Calculated properties

According to HSE06 on r²SCAN geometries, a Zn atom (bonded to 3 O and 1 H; to 4 O without the defect; 1.65 Å from the defect) at an O vacancy holding one H (charge -1; as H on metal; the missing O was bonded to 2 In and 2 Zn; nearest metals Zn at 1.8 Å, Zn at 2.0 Å, In at 2.1 Å, In at 2.6 Å and Zn at 3.8 Å) in amorphous InGaZnO4 (remark: such values missed their lab check; a learned potential made the glass; it may ionize in a larger cell; metals trap two of the electrons, and in HSE06 such forms are almost never as stable as charge +1; the sign means little, as η is near 1) has a ⁶⁷Zn quadrupolar coupling constant C_Q of 21.2 MHz. At the r²SCAN with semicore states level, a Zn atom (bonded to 4 O at 1.97 to 2.12 Å) in amorphous Ga-Zn oxide (Ga:Zn = 1:1) (defect-free, quenched sample 8) (remark: such values missed their lab check; a learned potential made the glass; the sign means little, as η is near 1) shows a ⁶⁷Zn quadrupolar coupling constant C_Q of 19.7 MHz. According to LAK on r²SCAN geometries, a Zn atom (bonded to 4 O; 3.90 Å from the defect) at interstitial H (charge +1; as a hydroxyl; nearest metals Zn at 2.4 Å, Zn at 2.4 Å, Zn at 2.5 Å, In at 2.8 Å and Ga at 2.8 Å) in a-InGaZnO (In:Ga:Zn = 1:3:6) (remark: such values missed their lab check; a learned potential made the glass; includes a lasting rearrangement of the glass) has a ⁶⁷Zn quadrupolar coupling constant C_Q of 23.2 MHz. According to LAK on r²SCAN geometries, a Zn atom (bonded to 4 O; 2.24 Å from the defect) at an O vacancy (charge +2; the missing O was bonded to 1 In, 1 Ga and 2 Zn; nearest metals Zn at 1.9 Å, Zn at 2.2 Å, Ga at 2.4 Å, In at 2.6 Å and Zn at 3.1 Å) in a-InGaZnO (In:Ga:Zn = 5:1:6) (remark: such values missed their lab check; a learned potential made the glass) has a ⁶⁷Zn quadrupolar coupling constant C_Q of 45.3 MHz. According to r²SCAN, a Zn atom (bonded to 3 O; to 4 O without the defect; 2.61 Å from the defect) at an O vacancy holding one H (charge +1; as H on metal; the missing O was bonded to 2 Ga and 1 Zn; nearest metals Ga at 1.9 Å, Ga at 2.0 Å, Zn at 2.6 Å, Zn at 3.0 Å and Zn at 3.4 Å) in amorphous Ga-Zn-O with Ga:Zn = 1:5 (remark: such values missed their lab check; a learned potential made the glass) has a ⁶⁷Zn quadrupolar coupling constant C_Q of 48.3 MHz and an asymmetry parameter η of the electric field gradient tensor of 0.51. At the LAK on r²SCAN geometries level, a Zn atom (bonded to 4 O; 3.78 Å from the defect) at interstitial H (charge -1; as H on metal; nearest metals Ga at 1.6 Å, Ga at 3.3 Å, Ga at 3.4 Å, Ga at 3.5 Å and Ga at 3.5 Å) in amorphous Ga-Zn oxide (Ga:Zn = 2:1) (remark: such values missed their lab check; a learned potential made the glass; usually not the lowest form at this charge) shows a ⁶⁷Zn quadrupolar coupling constant C_Q of 31.8 MHz. According to r²SCAN with semicore states, a Zn atom (bonded to 4 O at 1.93 to 1.98 Å) in amorphous Ga-Zn-O with Ga:Zn = 1:2 (pristine structure from quench run 3) (remark: such values missed their lab check; a learned potential made the glass) has a ⁶⁷Zn quadrupolar coupling constant C_Q of -15.9 MHz. According to LAK on r²SCAN geometries, a Zn atom (bonded to 4 O; 3.07 Å from the defect) at interstitial H (charge -1; as H on metal; nearest metals Zn at 1.7 Å, In at 2.2 Å, In at 2.4 Å, Zn at 3.1 Å and In at 3.1 Å) in amorphous In-Zn-O with In:Zn = 5:1 (remark: such values missed their lab check; a learned potential made the glass; usually not the lowest form at this charge; includes a lasting rearrangement of the glass) has a ⁶⁷Zn quadrupolar coupling constant C_Q of 28.0 MHz. According to HSE06 on r²SCAN geometries, a Zn atom (bonded to 4 O; 2.32 Å from the defect) at interstitial H (charge +1; as a hydroxyl; nearest metals Zn at 2.3 Å, Zn at 2.4 Å, In at 2.6 Å, In at 2.8 Å and In at 2.9 Å) in amorphous In-Zn-O with In:Zn = 1:3 (remark: such values missed their lab check; a learned potential made the glass) has a ⁶⁷Zn quadrupolar coupling constant C_Q of 18.0 MHz. According to r²SCAN, a Zn atom (neighbours O at 1.91, 1.92, 1.93 and 2.16 Å; nearest metal Zn at 2.71 Å; 2.91 Å from the defect) at an O vacancy (charge +2; the missing O was bonded to 3 In and 1 Zn; nearest metals In at 2.3 Å, In at 2.5 Å, In at 2.6 Å, In at 2.8 Å and Zn at 2.9 Å) in amorphous In-Zn-O with In:Zn = 2:1 (remark: such values missed their lab check; a learned potential made the glass; includes a lasting rearrangement of the glass) has a ⁶⁷Zn quadrupolar coupling constant C_Q of 26.3 MHz and an asymmetry parameter η of the electric field gradient tensor of 0.45. At the LAK on r²SCAN geometries level, a Zn atom (bonded to 4 O; 2.72 Å from the defect) at interstitial H (charge -1; as H on metal; nearest metals Zn at 1.7 Å, Zn at 1.8 Å, Zn at 2.2 Å, Zn at 2.7 Å and Zn at 2.7 Å) in amorphous In-Zn-O with In:Zn = 1:5 (remark: such values missed their lab check; a learned potential made the glass; usually not the lowest form at this charge) shows a ⁶⁷Zn quadrupolar coupling constant C_Q of 45.4 MHz. At the LAK on r²SCAN geometries level, a Zn atom (bonded to 4 O at 1.87 to 2.09 Å) in amorphous In-Zn-O with In:Zn = 1:2 (pristine structure from quench run 4) (remark: such values missed their lab check; a learned potential made the glass) shows a ⁶⁷Zn quadrupolar coupling constant C_Q of -23.3 MHz. According to r²SCAN with semicore states, a Zn atom (bonded to 4 O at 1.90 to 2.02 Å) in a-InGaZnO (In:Ga:Zn = 1:1:4) (pristine structure from quench run 5) (remark: such values missed their lab check; a learned potential made the glass) has a ⁶⁷Zn quadrupolar coupling constant C_Q of 18.0 MHz. According to r²SCAN with semicore states, a Zn atom (bonded to 4 O at 1.88 to 2.03 Å) in a-InGaZnO (In:Ga:Zn = 2:1:3) (pristine structure from quench run 6) (remark: such values missed their lab check; a learned potential made the glass) has a ⁶⁷Zn quadrupolar coupling constant C_Q of 20.6 MHz. At the HSE06 on r²SCAN geometries level, a Zn atom (neighbours O at 1.92, 1.96 and 2.05 Å; H at 1.83 Å; nearest metal Ga at 2.61 Å; 1.83 Å from the defect) at an O vacancy holding one H (charge -1; as H on metal; the missing O was bonded to 1 In, 1 Ga and 2 Zn; nearest metals Zn at 1.9 Å, Zn at 2.0 Å, Ga at 2.2 Å, In at 2.2 Å and Ga at 3.4 Å) in amorphous In-Ga-Zn oxide (In:Ga:Zn = 1:4:1) (remark: such values missed their lab check; a learned potential made the glass; metals trap two of the electrons, and in HSE06 such forms are almost never as stable as charge +1; includes a lasting rearrangement of the glass) shows a ⁶⁷Zn quadrupolar coupling constant C_Q of -14.4 MHz and an asymmetry parameter η of the electric field gradient tensor of 0.82. According to LAK on r²SCAN geometries, a Zn atom (bonded to 4 O at 1.93 to 2.05 Å) in amorphous In-Zn oxide (In:Zn = 1:1) (defect-free, quenched sample 5) (remark: such values missed their lab check; a learned potential made the glass) has a ⁶⁷Zn quadrupolar coupling constant C_Q of 17.1 MHz.